DFT results

Calculations on an adatom of P on free-standing monolayer 2H-MoSe2 with r2SCAN+rVV10 + SOC (remark: the same atoms are lower as another defect; such values missed their lab check) yield a transition level above valence band (+1/0) of 0.07 eV, a transition level below conduction band (+1/0) of 1.39 eV, a transition level relative to the vacuum level (+1/0) of -5.41 eV, a transition level above valence band (0/-1) of 1.33 eV, a transition level below conduction band (0/-1) of 0.13 eV and a transition level relative to the vacuum level (0/-1) of -4.15 eV.
When InP (F-43m) is measured, the defect level above the valence band is 0.48 eV (for Ni, first acceptor, isolated substitutional, DLTS). With r2SCAN+rVV10 with HSE06 band edges, we obtain for Ni(In) in InP (indium monophosphide) (remark: less sure for a partly filled d or f shell; this method missed its lab check) a transition level above valence band (0/-1) of 0.61 eV and a transition level below conduction band (0/-1) of 0.81 eV.
With DD-RSH-CAM, we obtain for W(i) in AlN (aluminium nitride) (remark: a lower state may be missing; spin-orbit coupling matters here, and is left out; less sure for a partly filled d or f shell; this method missed its lab check) a transition level above valence band (+3/+2) of 2.79 eV, a transition level below conduction band (+3/+2) of 3.61 eV, a transition level above valence band (+2/+1) of 3.58 eV, a transition level below conduction band (+2/+1) of 2.82 eV, a transition level above valence band (+1/0) of 4.53 eV and a transition level below conduction band (+1/0) of 1.87 eV.
Calculations on Na(i) in alpha-quartz silicon(IV) oxide (P3221, #154) (total magnetic moment 1 μB for q = 0 and 0 μB for q = -1, metastable configuration at q = 0) with DFT-HSE06 (remark: one charge is never the lowest (negative U)) yield a transition level above valence band (0/-1) of 5.36 eV and a transition level below conduction band (0/-1) of 2.47 eV.
Calculations on an excess In atom in non-crystalline Si2N2O (average of the lowest-energy sites of the cells) with DD-PBE0 on r2SCAN geometries (remark: not checked against measurements; a learned potential made the glass; charge or spin leaves the guest in some cells; the guest binds to a flaw of the glass in some cells) yield a transition level above valence band (+1/0) of 3.86 eV.
Calculations on Hg(Zr) in m-zirconium oxide (total magnetic moment 0 μB for q = 0 and 1 μB for q = -1, metastable configuration at q = -1) with DD-r2SCAN (remark: one charge is never the lowest (negative U)) yield a transition level above valence band (0/-1) of 4.35 eV and a transition level below conduction band (0/-1) of 1.66 eV.
With DFT-HSE06, we obtain for N(O) in ZrSiO4 (zirconium(IV) silicate) (I41/amd, #141) (minimum-energy configuration at every charge state) (remark: not checked against measurements) a transition level above valence band (0/-1) of 2.49 eV, a pressure coefficient of the transition level's height above the valence band (0/-1) of 5 meV/GPa and a pressure coefficient of the transition level's depth below the conduction band (0/-1) of 23 meV/GPa.
Calculations on Br on S's site in free-standing monolayer 2H-WS2 with rev-vdW-DF2 (remark: such values missed their lab check) yield a transition level above valence band (+1/0) of 1.18 eV, a transition level below conduction band (+1/0) of 0.68 eV, a transition level relative to the vacuum level (+1/0) of -4.75 eV, a transition level above valence band (0/-1) of 1.88 eV, a transition level below conduction band (0/-1) of -0.01 eV and a transition level relative to the vacuum level (0/-1) of -4.05 eV.
Calculations on In on Si's site next to a vacancy of Si in diamond cubic Si (Fd-3m) (net spin 0 μB at charge +1 and 1 μB at charge 0) with HISS (remark: it has rearranged away from the named sites; this method missed its lab check) yield a transition level above valence band (+1/0) of 0.48 eV and a transition level below conduction band (+1/0) of 0.93 eV.
Calculations on Mo(i) in ordered In0.125Al0.875N (Cm, #8) (ordered phase of the alloy) with r2SCAN with HSE06 band edges (remark: a lower state may be missing; less sure for a partly filled d or f shell; the host's gap may be too narrow) yield a transition level above valence band (+1/0) of 4.04 eV and a transition level below conduction band (+1/0) of 0.49 eV.
Calculations on the O-site N dopant in amorphous InGaZnO (In/Ga/Zn = 5/1/6) (O site, first coordination shell in the undefected structure: 2 Zn (1.90, 1.93 Å) + 1 In (2.09 Å)) with DFT-r2SCAN (remark: a learned potential made the glass; not checked against measurements, and a related check on crystals missed; one site in one model) yield a transition level above valence band (+1/-1) of 0.62 eV.
Calculations on Bi on Hf's site in HfO2 (P42/nmc) with G0W0 from r2SCAN + r2SCAN relaxation energies (remark: spin-orbit coupling matters here, and is left out; the host's gap may be too narrow; not converged with the cell's size; not checked against measurements) yield a transition level above valence band (+1/-1) of 2.04 eV.